DFT results

amorphous HfO2 surface bearing 6.7 OH groups per nm², benzaldehyde adsorbed, 1.19 nm² of surface per supercell by r2SCAN+rVV10 (remark: one patch of a glass that a learned potential made) → d_min(O_molecule–Hf_surface) 2.36 Å, Bader net charge of the adsorbate 0.02 e